Task: estimate the HSEsol result for HfZrSi4C6 (Cm).
Answer: computed band gap Eg 1.11 eV

Q: What does HSE06 give for LaPd3RhHg (R3m)?
A: The computed band gap Eg is 0.00 eV.

Task: estimate the r²SCAN result for a (010) film of Y2IrGe (about 8 Å thick (on the ordered crystal's own axes)).
Answer: computed band gap Eg 0.00 eV

Task: estimate the HISS result for a (10-10)-oriented Rb2LiCrI6 surface (P-3m1) (13.6 Å thick layer).
Answer: computed band gap Eg 2.36 eV

Task: estimate the HSE06 result for a (11-20)-oriented Ba3SnN surface (P6_3/mmc) (11.3 Å thick layer).
Answer: computed band gap Eg 0.00 eV

Task: estimate the HISS result for RhTeBr (P3m1).
Answer: computed band gap Eg 1.67 eV

Task: estimate the HSE06 result for the (111) surface of Y2Ni6B (Fm-3m) (8.9 Å film).
Answer: computed band gap Eg 0.00 eV

Task: estimate the HSE06 result for PdCu2Zn3 (P4/mmm).
Answer: computed band gap Eg 0.00 eV

Task: estimate the PBEsol result for the (10-10) surface of Ba3Se2Po (P-3m1) (16.4 Å film).
Answer: computed band gap Eg 1.23 eV

Q: What does LDA give for the (11-20) surface of NbV2C2 (R-3m) (6.0 Å film)?
A: The computed band gap Eg is 0.00 eV.

Task: estimate the HSE06 result for the (001) surface of TiGa2 (I41/amd) (12.1 Å film).
Answer: computed band gap Eg 0.00 eV

Q: What does PBEsol+DMFT give for CuSn3O4 (I4mm)?
A: The computed band gap Eg is 1.80 eV.